Simulation summary

r2SCAN gives Cu₂MnS₄Tl (space group I-42m) a plasma frequency of 2.35 eV, a √⟨v_F²⟩ of 3.36 ×10⁵ m/s, a product of resistivity and mean free path of 33.0 ×10⁻¹⁶ Ω m², a minimum plasma energy ħω_p of 2.23 eV, a maximum plasma frequency of 2.58 eV and an electrical resistivity times electron mean free path (ρ·λ) for transport along the best axis of 28.0 ×10⁻¹⁶ Ω m².

r2SCAN gives LaPtZn₃ (space group Cmcm) a plasma frequency of 3.63 eV, a √⟨v_F²⟩ of 5.64 ×10⁵ m/s, a product of resistivity and mean free path of 22.7 ×10⁻¹⁶ Ω m², a minimum plasma energy ħω_p of 2.59 eV, a maximum plasma frequency of 4.37 eV and an electrical resistivity times electron mean free path (ρ·λ) for transport along the best axis of 16.2 ×10⁻¹⁶ Ω m².

r2SCAN+U+rVV10 predicts that Cl₆Cu₂HgNa (space group C2/c) has a plasma frequency of 0.53 eV, a √⟨v_F²⟩ of 1.09 ×10⁵ m/s, a product of resistivity and mean free path of 210 ×10⁻¹⁶ Ω m², a minimum plasma energy ħω_p of 0.14 eV, a maximum plasma frequency of 0.88 eV and an electrical resistivity times electron mean free path (ρ·λ) for transport along the best axis of 78.7 ×10⁻¹⁶ Ω m².

r2SCAN gives Sc5SiS5 (space group C2/m) a plasma frequency of 2.89 eV, a √⟨v_F²⟩ of 5.52 ×10⁵ m/s, a product of resistivity and mean free path of 33.1 ×10⁻¹⁶ Ω m², a minimum plasma energy ħω_p of 2.65 eV, a maximum plasma frequency of 3.28 eV and an electrical resistivity times electron mean free path (ρ·λ) for transport along the best axis of 26.4 ×10⁻¹⁶ Ω m².

r2SCAN gives Ag2TeO4 (space group C2/m) a plasma frequency of 0.60 eV, a √⟨v_F²⟩ of 1.91 ×10⁵ m/s, a product of resistivity and mean free path of 366 ×10⁻¹⁶ Ω m², a minimum plasma energy ħω_p of 0.52 eV, a maximum plasma frequency of 0.70 eV and an electrical resistivity times electron mean free path (ρ·λ) for transport along the best axis of 281 ×10⁻¹⁶ Ω m².

r2SCAN predicts that Ca₄GePd (space group C2/c) has a plasma frequency of 2.29 eV, a √⟨v_F²⟩ of 3.50 ×10⁵ m/s, a product of resistivity and mean free path of 35.4 ×10⁻¹⁶ Ω m², a minimum plasma energy ħω_p of 1.82 eV, a maximum plasma frequency of 2.87 eV and an electrical resistivity times electron mean free path (ρ·λ) for transport along the best axis of 24.5 ×10⁻¹⁶ Ω m².

r2SCAN predicts that Mo₆VW (space group Cmmm) has a plasma frequency of 7.61 eV, a √⟨v_F²⟩ of 8.56 ×10⁵ m/s, a product of resistivity and mean free path of 7.62 ×10⁻¹⁶ Ω m², a minimum plasma energy ħω_p of 7.42 eV, a maximum plasma frequency of 7.75 eV and an electrical resistivity times electron mean free path (ρ·λ) for transport along the best axis of 7.39 ×10⁻¹⁶ Ω m².

r2SCAN predicts that Y2Pt4Ga3 (space group Cmce) has a plasma frequency of 3.43 eV, a √⟨v_F²⟩ of 4.24 ×10⁵ m/s, a product of resistivity and mean free path of 18.8 ×10⁻¹⁶ Ω m², a minimum plasma energy ħω_p of 3.40 eV, a maximum plasma frequency of 3.45 eV and an electrical resistivity times electron mean free path (ρ·λ) for transport along the best axis of 18.2 ×10⁻¹⁶ Ω m².